Compound  Case  Theory  Remark  Energy relative to AbC AcB stacking [meV per unit cell]  Interlayer spacing between the facing atomic planes [Å]  Electrostatic potential step (vacuum above minus below) [mV]
an antiparallel bilayer of CdI2-type ZnBr2 on PtSe2 with its upper layer shifted 7/12 of the cell's long diagonal from AbC CbA stacking  sites lettered from the bottom, anions in capitals, strained to a common lattice, AbC AcB is at 1/3  r2SCAN+rVV10  not checked against measurements  3.46  3.307  140.3